Q: What does r2SCAN meta-GGA give for substitutional Se on the Br site (Se(Br)) (3-fold site) in orthorhombic BaBr2 (space group Pnma) (1 in 16)?
A: The substitutional energy is 2.62 eV.

Task: estimate the DFT (PBEsol) result for C substituting for N (next to 2 Nb and 4 Ta) in TaNbN2 (space group Pmm2) (25% C).
Answer: a-axis length 2.854 Å, b 2.955 Å, cell parameter along the c axis 5.116 Å, average distance from the impurity site to the 6 nearest atoms 2.223 Å and change in average atomic volume 1.248 %

Task: estimate the DFT (PBEsol) result for rhombohedral indium gallium oxide InGaO3 (space group R32).
Answer: heat of formation -1.77 eV per atom

Q: What does DFT (PBE) give for the (100) monoclinic molybdenum phosphide MoP2 surface (space group C2/m) (3.7 Å film) (remark: doubtful: it includes the strain energy of another functional's geometry)?
A: The E_surf is 1.50 J m-2.

Task: estimate the DFT (PBE) result for neutral antisite Li on the Ta sublattice (Li(Ta)) in ferroelectric LiTaO3 (40-atom cell).
Answer: computed energy separation between the highest filled and lowest empty states 0.000 eV

Task: estimate the PET-OMAD-S (machine-learned potential) result for trigonal mercury zinc selenide HgZnSe2 (space group P3m1).
Answer: wavenumber of the lowest-lying optical phonon at the Brillouin zone centre (negative if imaginary) 31.40 cm-1

Q: What does r²SCAN+D3(BJ) give for neutral interstitial Sb (Sb(i)) in triclinic BiSbSeTe2 (space group P-1) (30-atom cell, from the pure elements)?
A: The formation energy is 2.21 eV.

Q: What does EAM (force field) give for the (110) face of tetragonal PtPd intermetallic (space group I41/amd) (5.6 Å film)?
A: The E_surf is 2.17 J m-2.